Calculated properties

Within r2SCAN, NbVSi4 in P2 is found to have a heat of formation of -0.5 eV per atom.
Ba₂SnGeTe₅ in Cmc2₁, no. 36 was studied in r²SCAN+rVV10, where its heat of formation equals -1.0 eV per atom.